Q: What does DFT (PBEsol) give for the band of the O-H stretch of hydrogen-bonded OH bonded to Mo and Si (one mode per cell) at the reacting site before the step O-H* + O-MoCl4* → (O)2MoCl3* + HCl (earlier: MoCl5 binds at O-H and loses Cl as HCl) on amorphous SiO2 with 4.1 OH per nm² (1.5 nm² cell) (remark: such values missed their lab check in r2SCAN+rVV10; one small patch, and a learned potential made the glass)?
A: The harmonic wavenumber is 2927 cm-1.